With r2SCAN meta-GGA, we obtain for P substituting for Se (site 3 of 4) in Cd3HgSe4 (Pm) (6.25% P) a unit-cell parameter a of 7.080 Å, a cell length b of 4.333 Å, a c of 7.503 Å, an average distance from the impurity site to the 4 nearest atoms of 2.483 Å and an atomic volume change ΔΩ/Ω0 of -0.945 %.
With PET-MAD-S 1.6 (machine-learned potential), we obtain for a neutral tin antisite on the sulfur site (next to 4 Ge and 2 Sn) in SnGe₂STe₂ (Pm, monoclinic) (24-atom host supercell, chemical potentials taken from the elemental phases) a formation enthalpy of 1.77 eV.
Calculations on cubic cesium sodium lanthanum bromide with PBEsol+D3(BJ) yield a volume of 35.6 Å³/atom.
With GGA-PBEsol, we obtain for In₅PAs₄(100) (Imm2, orthorhombic) (t_film = 4.3 Å) a calculated smallest direct gap of 1.521 eV.
Calculations on a neutral Pd-on-Y antisite (site 1 of 2) in Y3Pd12In (P4/mmm) (32-atom cell) with BEEF-vdW yield a density of states N(E) averaged over approximately EF ± 0.4 eV of 0.693 states/eV per atom.
Calculations on VSn₂O₆ (C2/m, monoclinic) with GGA-PBEsol yield a bulk modulus B of 138 GPa.
Calculations on a nanosheet of Hf₂S₃Se (Pm, monoclinic) (N = 4 layers) with rVV10 yield an ionisation energy of 6.12 eV.
Calculations on a neutral oxygen monovacancy (next to 3 Ca and 3 V) in Ca₂VO₃ (C2/m, monoclinic) (supercell size: 48 atoms) with DD-RSH-CAM yield a calculated maximum bandgap in the neighbourhood of the Fermi energy of 3.076 eV, a calculated ε(lowest unoccupied) − ε(highest occupied) of 3.076 eV, a total spin moment ms of the cell of 0.000 Bohr magnetons and a maximum atom-resolved spin moment of 2.451 Bohr magnetons.
With r2SCAN meta-GGA, we obtain for Hf₄RuZn₃(110) (P4/mmm, tetragonal) (t_film = 11.5 Å) a mean nearest-neighbor separation of 2.784 Å, a separation of the film's two opposite outermost atomic planes of 9.537 Å and a shortest interatomic contact of 2.635 Å.
With GGA-PBEsol, we obtain for Ba₄SbBiO (I4mm, tetragonal) a calculated smallest direct gap of 0.515 eV.
Calculations on CaCo₂P₂(100) (P4/nmm, tetragonal) (t_film = 15.4 Å) with HSE06 hybrid DFT yield a work function φ of 3.84 eV.
Measurements on Mo2N (phase not stated) find a band gap of 0 eV (a metal, no gap). With GGA-PBEsol, we obtain for dimolybdenum nitride (Mo₂N) (Pmmn, orthorhombic) a calculated electronic band gap of 0.00 eV.
With r2SCAN+rVV10, we obtain for MgCu₅(101̄0) (R32, rhombohedral) (t_film = 7.8 Å) a density of states N(E) averaged over approximately EF ± 0.2 eV of 0.319 states/eV per atom.
With r2SCAN meta-GGA, we obtain for TaOsSb(110) (F4̄3m, cubic) (t_film = 10.9 Å) a work function φ of 4.27 eV.
Calculations on a lithium-for-tantalum substitution in M-yttrium tantalate (C2/c, monoclinic) (site fraction 1/8) with GGA-PBEsol yield a total spin moment ms of the cell of 4 Bohr magnetons and a maximum atom-resolved spin moment of 0.682 Bohr magnetons.
With GGA-PBEsol, we obtain for the (110) surface of Fe3Co2 (P4/mmm) (7.9 Å film) a net magnetic moment μ of 2.28 μB/atom.
Calculations on a silicon-for-aluminum substitution (site 3 of 4) in NiCu₃Al₂ (P3m1, trigonal) (6.25% Si-doped) with r2SCAN meta-GGA yield a DOS spin polarization near EF of -17.89 % and a maximum atom-resolved spin moment of 0.555 Bohr magnetons.
In the lab, V2O5 (Pmmn) shows a formation enthalpy of -1556 kJ/mol (298 K). With MS1, we obtain for beta-vanadium(V) oxide (remark: doubtful: it includes the strain energy of another functional's geometry) a ΔHf of -2.30 eV atom⁻¹.
With HSE06 hybrid DFT, we obtain for a germanium-for-aluminum substitution (site 3 of 3) in In₄GaAl₃P₈ (Pm, monoclinic) (site fraction 1/6) a calculated ε(lowest unoccupied) − ε(highest occupied) of 0.000 eV.
Calculations on Sc₃Pt₂Al (C2/m, monoclinic) with HSE06 hybrid DFT yield a density of states N(E) averaged over approximately EF ± 0.4 eV of 0.484 states/eV per atom.
With WC, we obtain for the (110) surface of LaNi3Zn2 (Cmcm) (18.4 Å film) a calculated electronic band gap of 0.00 eV.
With GGA-PBEsol, we obtain for zircon-type ytterbium arsenate a G_VRH of 66.76 GPa, an isotropic Young's modulus in the Voigt–Reuss–Hill (VRH) scheme of 174.6 GPa, an elastic constant C11 of 268.2 GPa, an elastic constant C12 of 49.07 GPa, an elastic constant C13 of 102.0 GPa and an elastic constant C33 of 348.3 GPa.
With rVV10, we obtain for an antimony-for-tin substitution (site 2 of 2) in Ti₂Sn₃Se₁₀ (P1̄, triclinic) (site fraction 1/6) an energy of substitution of 0.19 eV.
With rMS-RPBEl, we obtain for the (110) surface of CaAu3Sn3 (P21/m) (8.0 Å film) a density of states N(E) averaged over approximately EF ± 0.2 eV of 0.360 states/eV per atom.